Calculated properties

We ran DFT (PBE) on ruthenium cobalt nickel germanide (RuCoNiGe$_6$) (Imm2) (remark: doubtful: it includes the strain energy of another functional's geometry) and found that its formation energy is -0.1 eV per atom.
When AuCuSn2 (P3m1) is calculated with DFT-LDA, the formation energy is -0.2 eV per atom.
When BaPbTiSnO6 (P42/mmc) is calculated with DFT (PBE), the formation energy is -2.2 eV per atom.
When magnesium zinc oxide (MgZn$_2$O$_3$) (P3m1) is calculated with DFT (PBEsol) (remark: doubtful: it includes the strain energy of another functional's geometry), the formation energy is -1.9 eV per atom.
When barium zirconium titanium oxide (Ba$_2$ZrTiO$_6$) (Fm$\bar{3}$m) (R3m symmetry prior to optimization) is calculated with SevenNet-0 (machine-learned potential), the formation energy is -3.2 eV per atom.
When Al$_4$NPAs$_2$ (Cm) is calculated with r2SCAN meta-GGA, the formation energy is -0.7 eV per atom.
We ran r2SCAN meta-GGA on intermetallic Ti$_2$RhAl$_3$ (Pmm2) (remark: doubtful: it includes the strain energy of another functional's geometry) and found that its formation energy is -0.6 eV per atom.
We ran PET-OMat-S (machine-learned potential) on calcium gallium sulfide (CaGa$_2$S$_4$) (Cccm) and found that its formation energy is -1.1 eV per atom.
When Zr$_2$CO (R$\bar{3}$m) is calculated with SevenNet-l3i5 (machine-learned potential), the formation energy is -1.8 eV per atom.
When HfSiCSn (P3m1) is calculated with DFT (PBE), the formation energy is 0.6 eV per atom.
When tantalum tungsten nitride (TaWN$_2$) (P$\bar{6}$m2) is calculated with DFT (PBEsol), the formation energy is -0.8 eV per atom.
When zinc tin oxide (ZnSnO$_2$) (P4mm) is calculated with vdW-DF-cx, the formation energy is -1.3 eV per atom.
When Cd$_6$Hg$_2$S$_3$Se$_5$ (R3m) is calculated with DFT (PBE) (remark: doubtful: it includes the strain energy of another functional's geometry), the formation energy is -0.3 eV per atom.
We ran rev-vdW-DF2 on PbSnCS (R3m) and found that its formation energy is 0.5 eV per atom.
We ran DFT (PBE) on Li3VO4 (Pmn21) and found that its formation energy is -2.4 eV per atom.
We ran DFT (PBE) on AuAlPI (R3m) (remark: doubtful: it includes the strain energy of another functional's geometry) and found that its formation energy is -0.1 eV per atom.